First-principles data

PET-OMat-S (machine-learned potential) gives the (100) surface of MnCo4Ni8 in C2/m (11.7 Å film) a surface energy γ of 2.59 J/m². PBEsol+D3 predicts that AlIn$_4$P$_2$Sb$_3$ (1 0 0) in C2, monoclinic (4.9 Å thick film) (remark: doubtful: it includes the strain energy of another functional's geometry) has a surface energy γ of 0.87 J/m².